HfRe2S3Se2Te (space group Cm) / vdW-DF3-opt1 / calculated energy band gap: 0.3 eV
D019 MoCo3, -3% uniaxial strain parallel to [1-100] / PBEsol+DMFT / maximum long-time d-shell magnetic moment in the paramagnetic phase: 0.242 μ_B / largest instantaneous d-shell magnetic moment: 1.761 μ_B / quasiparticle mass enhancement: 1.514
bismuth yttrium iron oxide BiY2FeO6 (space group R3) / DFT-r2SCAN (remark: not the ground state) / formation energy per atom: -2.6 eV atom⁻¹
Rh2Co3 (space group I4/mmm) / DFT-PBEsol / density of electronic states g(E) within roughly 0.2 eV on either side of the Fermi level: 1.338 states/eV per atom / spin polarization P close to the Fermi level: -21.80 % / largest local spin magnetic moment μ_spin: 1.657 μ_B
C20H19NO4 (space group P-1) / HSE06+D3(BJ) (remark: doubtful) / electron effective mass: 9.01 m₀
Ni-Cu compound NiCu4 (space group P42/m), P = 12 GPa / EAM (force field) / atomic volume: 11 A^3/atom
Au-Mg-Zn compound Au2MgZn (space group P4/mmm) / SevenNet-l3i5 (machine-learned potential) (remark: without LO-TO splitting) / ω_max(Γ): 233 cm^-1
Ba2ZrGeO6 (space group P4/mmm) / revTPSS / atomic volume: 13 A^3/atom
YZn2SbO6 (space group R3) / DFT-PBEsol (remark: without LO-TO splitting) / ω_max(Γ): 689 cm^-1
potassium sodium uranium iodide K2NaUI6 (space group Fm-3m) / PBEsol+U / largest local spin magnetic moment μ_spin: 2.814 μ_B
Mg-Zr compound Mg5Zr4 (space group I4/mmm), ε_biax = +2% in the (110) plane, all other strains zero / TASK / density of electronic states g(E) within roughly 0.2 eV on either side of the Fermi level: 0.513 states/eV per atom
Ca6AlGaO2 (space group Fm-3m) / DFT-r2SCAN / formation energy per atom: -1.5 eV atom⁻¹
Fe-Co-Pd-Ni compound Fe3CoPd2Ni6 (space group P4mm), ε_biax = +1.5% in the (110) plane, all other strains zero / DFT-r2SCAN / density of electronic states g(E) within roughly 0.4 eV on either side of the Fermi level: 0.627 states/eV per atom / spin polarization P close to the Fermi level: -48.50 % / largest local spin magnetic moment μ_spin: 3.337 μ_B / E_strained − E_unstrained: 7.350 meV per atom / mean biaxial stress (tension positive): 6.464 GPa
KHgBr3 (space group Pm-3m) / PET-OMAD-S (machine-learned potential) / bulk modulus: 27 GPa
TiTa3Si2C6 (space group P3m1) / DFT-HSE06 (remark: doubtful: it includes the strain energy of another functional's geometry) / formation energy per atom: -0.1 eV atom⁻¹
C6H16Al2Cl4N2 (space group P-1), under uniaxial strain of +1% in the [010] direction, other dimensions fixed / DFT-r2SCAN / calculated energy band gap: 6.1 eV